First-principles data

Calculations on VRuIrGa (F-43m) with DFT (r2SCAN) yield a D<sub>calc</sub> of 12.60 g/cm3, a nearest-neighbor distance averaged over all atoms of 2.607 angstrom, an a-axis lattice constant of 6.020 angstrom and a V-site bond length averaged over the 8 nearest neighbours of 2.607 angstrom.
With DFT (r2SCAN), we obtain for Mg2InN (R-3m) a D<sub>calc</sub> of 4.340 g/cm3, a nearest-neighbor distance averaged over all atoms of 2.393 angstrom, an a-axis lattice constant of 3.215 angstrom, a c-axis length of 22.76 angstrom and an In-site bond length averaged over the 12 nearest neighbours of 3.274 angstrom.
With DFT (r2SCAN), we obtain for La<sub>2</sub>RuCu<sub>3</sub> (R-3m) a D<sub>calc</sub> of 8.752 g/cm3, a nearest-neighbor distance averaged over all atoms of 2.768 angstrom, an a-axis lattice constant of 5.180 angstrom, a c-axis length of 13.95 angstrom and a Cu-site bond length averaged over the 6 nearest neighbours of 2.648 angstrom.
Calculations on AgIn2 (Fm-3m) with DFT (r2SCAN) yield a D<sub>calc</sub> of 7.745 g/cm3, a nearest-neighbor distance averaged over all atoms of 2.864 angstrom, an a-axis lattice constant of 6.615 angstrom and an Ag-site bond length averaged over the 8 nearest neighbours of 2.864 angstrom.
With DFT (r2SCAN), we obtain for ZnCu<sub>2</sub>SnTe<sub>3</sub>Se (Cm) a D<sub>calc</sub> of 5.897 g/cm3, a nearest-neighbor distance averaged over all atoms of 2.513 angstrom, an a-axis lattice constant of 8.488 angstrom, a b-axis lattice constant of 8.530 angstrom, a c-axis length of 7.352 angstrom and a lattice angle β of the conventional cell of 125.1 deg.
With DFT (r2SCAN), we obtain for BaLi4As2 (R-3m) a D<sub>calc</sub> of 3.612 g/cm3, a nearest-neighbor distance averaged over all atoms of 2.723 angstrom, an a-axis lattice constant of 4.472 angstrom, a c-axis length of 25.07 angstrom and an avg. 1NN shell distance (Li site) of 2.978 angstrom.
With DFT (r2SCAN), we obtain for Ir<sub>3</sub>Te<sub>8</sub> (R-3) a D<sub>calc</sub> of 9.668 g/cm3, a nearest-neighbor distance averaged over all atoms of 2.672 angstrom, an a-axis lattice constant of 9.257 angstrom, a c-axis length of 11.09 angstrom and an avg. 1NN shell distance (Te site) of 2.745 angstrom.
Calculations on Fr<sub>2</sub>CuAgS<sub>4</sub> (Amm2) with hybrid DFT (HSE06) yield a D<sub>calc</sub> of 4.007 g/cm3, a nearest-neighbor distance averaged over all atoms of 2.572 angstrom, an a-axis lattice constant of 6.906 angstrom, a b-axis lattice constant of 6.290 angstrom, a c-axis length of 14.23 angstrom and an average distance d<sub>avg</sub> from S to the 2 nearest atoms of 2.281 angstrom.
Calculations on ordered SnSe<sub>1.25</sub>S<sub>0.75</sub> (Cm) with hybrid DFT (HSE06) yield a D<sub>calc</sub> of 5.182 g/cm3, a nearest-neighbor distance averaged over all atoms of 2.630 angstrom, an a-axis lattice constant of 13.12 angstrom, a b-axis lattice constant of 7.516 angstrom, a c-axis length of 7.690 angstrom and a lattice angle β of the conventional cell of 125.3 deg.
Experiment gives Zr2Ni (I4/mcm) a density of 7.234 g/cm³ (single crystal, 293 K) and a = 6.47, c = 5.24 Å (CuAl2 type, X-ray diffraction). Calculations on C16 Zr<sub>2</sub>Ni with DFT (r2SCAN) yield a D<sub>calc</sub> of 7.296 g/cm3, a nearest-neighbor distance averaged over all atoms of 2.707 angstrom, an a-axis lattice constant of 6.473 angstrom, a c-axis length of 5.240 angstrom and a Ni-site bond length averaged over the 10 nearest neighbours of 2.725 angstrom.
Calculations on RhNiSi<sub>4</sub> (R-3m) with DFT (r2SCAN) yield a D<sub>calc</sub> of 5.425 g/cm3, a nearest-neighbor distance averaged over all atoms of 2.357 angstrom, an a-axis lattice constant of 3.888 angstrom, a c-axis length of 19.22 angstrom and a Rh-site bond length averaged over the 8 nearest neighbours of 2.416 angstrom.
Calculations on SrCa<sub>3</sub>Ag (Pm-3m) with DFT (r2SCAN) yield a D<sub>calc</sub> of 2.535 g/cm3, a nearest-neighbor distance averaged over all atoms of 3.202 angstrom, an a-axis lattice constant of 5.913 angstrom and an Ag-site bond length averaged over the 6 nearest neighbours of 2.957 angstrom.